Calculated properties

BaScO3 (space group Pm-3m)
functional: r²SCAN
shear modulus of elasticity: 50 GPa
E: 133 GPa

Ba3CuZn3 (space group C2/m, No. 12)
functional: r²SCAN
calculated band-gap energy: 0.00 eV

K3SbS4 (space group Cmc21)
functional: r2SCAN+rVV10, from the elastic constants
longitudinal elastic wave velocity of the polycrystalline aggregate: 3.13 km s⁻¹
shear-wave speed in the polycrystal: 1.41 km s⁻¹
θD from the elastic constants Cij: 148 K

Pt7Sb (space group Fm-3m, No. 225)
functional: r²SCAN
second-highest principal plasma energy divided by the highest: 1
flat-surface solar absorptance: 32 %
daylight transmittance at a film thickness of 10 nm: 18 %
plasmonic figure of merit −ε′/ε″ at 532 nm: 0.343
reflectance at 532 nm: 63 %
reflectance contrast between polarisations at 532 nm: 0 points

BaMg2P2 (space group P-3m1, No. 164)
functional: an optimally tuned hybrid (PBE-based)
tuned fraction of short-range exact exchange: 25.9 %
Wannier function spread (tuning orbital): 3.30 Å²

Ba3PtSb2 (space group Pnma, No. 62)
functional: r²SCAN
D_calc: 6.48 g cm⁻³
ΔE vs. competing phases: 14 meV per atom
cohesive energy: 4.00 eV per atom

aluminum nitride (AlN) (space group P63mc, No. 186), temperature: 300, grain: 20
functional: Boltzmann equation in PET-MAD, on a structure that the potential relaxed and DFT didn't
coherence (tunnelling) conductivity normalised to total κL at 300 K (BTE, MLIP force constants): 0.06 %
τ_4ph⁻¹/τ_tot⁻¹ for heat-carrying phonons at T = 300 K (machine-learned potential, Boltzmann equation): 2.1 %
cutoff MFP giving half of the total lattice thermal conductivity at 300 K by the BTE with a machine-learned force field: 196.1 nm
BTE-calculated a-axis lattice thermal conductivity κL at T = 300 K using a machine learning potential (MLP): 286.91 W m⁻¹ K⁻¹
lattice thermal conductivity along the b axis at 300 K from the Boltzmann transport equation with a machine-learning potential: 286.91 W m⁻¹ K⁻¹
c-axis lattice thermal conductivity at 300 K from the Boltzmann transport equation with a machine-learned potential: 280.76 W m⁻¹ K⁻¹
observed: AlN (phase not stated): thermal conductivity = 209 W/(m K) (ceramic, sintered with 5% Y2O3 + 1.0% C, yttrium aluminate second phase); AlN (wurtzite, P63mc): thermal conductivity = 260 W/(m K)

In3GaN4 (space group Cm, No. 8)
functional: HSE06
average volume per atom: 14.4 Å^3/atom

La2I3Cl3 (space group Cm)
functional: r²SCAN
shear modulus of elasticity: 9 GPa
E: 22 GPa

Zn2TaN3 (space group Cmc21, No. 36)
functional: r²SCAN
high-frequency dielectric constant ε∞ (r2SCAN): 6.37

silicon monoselenide (SiSe) (space group P21/c, No. 14)
functional: r2SCAN+rVV10
heat of formation: -0.33 eV per atom

Nb2B (space group I4/mcm, No. 140)
functional: r²SCAN
calculated band-gap energy: 0.00 eV